Simulation summary

crystal	system	method	remark	In 3d5/2 relative binding energy (substrate line set to zero) [eV]
hydroxylated (111) surface of bixbyite-type In₂O₃ with a bridging OH coverage of 3.4 nm⁻²	surface In atom (bonded to 5 O, and to F of the adsorbate; 1.4 Å below the adsorbate-free surface's top heavy atom; one of 2 alike) beside the adsorbed product of the step O-H* + WF6 → O-WF5* + HF, adsorbed at a surface density of 0.56 × 10¹⁴ per cm²	PBEsol ΔSCF on r2SCAN+rVV10 geometries	its lab check passed, but had no case like this; the product may have lower forms	0.32